According to mBEEF, a slab cut parallel to the (010) plane of Pt3CoFe2 (t_film ≈ 11 Å, surface ∥ parent {110}_tet, Ru replacing the outermost Fe) has a vacuum work function of 5.21 eV.